Al1 Ba1 Ga1 Se4 (space group P4/nbm) | hybrid DFT (HSE06) | calculated smallest direct gap: 3.158 eV